Computed values

formula; system; method; remark; result
H interstitial near the interface of pseudomorphic In0.5Ga0.5As with InP(001); 3.1 Å into the In0.5Ga0.5As from interface 1, bonded to 1 As at charge +1, bonded to 1 Ga at charge -1, Fermi level at the VBM of In0.5Ga0.5As, against H2 molecules; HSE06 hybrid DFT; "one site in one model; its depth differs with its charge; not checked against measurements"; formation energy (charge -1) 2.18 eV
chlorine incorporated in place of oxygen in an amorphous oxide of In, Ga and Zn in the atomic ratio 5:1:6; O site with Ga–O = 1.82 Å and In–O = 2.13, 2.19 Å before defect formation, E_F = E_CBM, chemical potentials from ½Cl2 and ½O2; HSE06 hybrid DFT; "a learned potential made the glass; not checked against measurements; one site in one model; the ion has left its site, so it's more like an interstitial near a neutral vacancy; includes a lasting rearrangement of the glass"; formation energy (charge -1) 3.86 eV
N on O's site near the interface of amorphous HfO2 on amorphous SiO2; 1.3 Å into the amorphous HfO2 from interface 1, at a site bonded to 3 Hf, Fermi level at the VBM of amorphous HfO2, against N2 molecules and O2 molecules; HISS; "one site in one model; includes a wider rearrangement of the stack; not converged with the cell's size; not checked against measurements"; formation energy (charge +1) 3.08 eV
fluorine incorporated in place of oxygen in an amorphous oxide of In, Ga and Zn in the atomic ratio 5:1:3; nearest neighbors of the original O atom: Zn (1.99 Å), In (2.08 Å), Zn (2.12 Å), In (2.19 Å), E_F = E_C, vs. ½F2 and ½O2; HSE06 hybrid DFT; "a learned potential made the glass; not checked against measurements; one site in one model; may include the glass's own relaxation"; formation energy (charge +1) -1.21 eV
hafnium substituting for indium near the interface of amorphous HfO2 on amorphous In3GaZn2O8; 2.4 Å into the amorphous In3GaZn2O8 from interface 1, at a site bonded to 6 O, Fermi level at the VBM of amorphous In3GaZn2O8, against hcp Hf and tetragonal In; HSE06 hybrid DFT; "one site in one model; a hybrid's energy for a metal is a doubtful reference; not checked against measurements"; formation energy (charge +1) -8.00 eV
W vacancy near the amorphous HfO2/monolayer WSe2 interface; 3.2 Å into the monolayer WSe2 from interface 1, at a site bonded to 6 Se, Fermi level at the VBM of monolayer WSe2, against bcc W; HSE06+D3(BJ); "one site in one model; the defect moves or rebonds away from this site; a hybrid's energy for a metal is a doubtful reference; not checked against measurements"; formation energy (charge +2) 4.63 eV
CH(ads) on NbSi2(10-12) with Si termination and a precoverage of 3.9 Si/nm²; 1.53 nm² surface supercell; r2SCAN+rVV10//rev-vdW-DF2; "the same calculation in rev-vdW-DF2 missed its lab check on clean surfaces; the surface itself rearranges; an adsorbed state may be short-lived; the search may have missed a lower arrangement of the layer"; "formation energy (against CH4(g) and H2(g)) 1.02 eV; change in adsorption energy from the clean surface (positive if weaker) 0.23 eV"
SiH2I on Si-terminated NiSi2(111) with 6.1 I atoms per nm² preadsorbed; 1.15 nm² surface supercell; rev-vdW-DF2; this method missed its lab check on clean surfaces; "formation energy (against SiH4(g), HI(g) and H2(g)) -0.98 eV; change in adsorption energy from the clean surface (positive if weaker) 0.59 eV"
CH2CH on the Al/Ru-terminated (110) surface of RuAl; -; RPBE//rev-vdW-DF2; "the same calculation in rev-vdW-DF2 missed its lab check; some starts fell apart, so it may be short-lived"; formation energy (against CH4(g) and H2(g)) 2.19 eV
CH2 adsorbed on Ru(0001) precovered with 1.3 cod per nm²; 1.59 nm² cell, cod: 1,5-cyclooctadiene; rev-vdW-DF2; this method missed its lab check on clean surfaces; formation energy (against CH4(g) and H2(g)) 0.47 eV
Al(N(CH3)2) adsorbed on Al/Cu-terminated η2-CuAl(001) (axes b < c < a); -; RPBE//rev-vdW-DF2; the same calculation in rev-vdW-DF2 missed its lab check; formation energy (against Al(s), CH4(g), NH3(g) and H2(g)) 1.83 eV
NH2NH adsorbed on Rh(211) precovered with 1.7 hfac per nm²; 1.78 nm² cell, hfac: hexafluoroacetylacetonate; r2SCAN+rVV10//rev-vdW-DF2; "the same calculation in rev-vdW-DF2 missed its lab check on clean surfaces; the layer rearranges into a higher form than its reference, and a lower one may exist; the layer has a lower arrangement that the search missed; the search may have missed a lower arrangement of the layer; the slab's lower magnetic state isn't used"; formation energy (against NH3(g) and H2(g)) 0.14 eV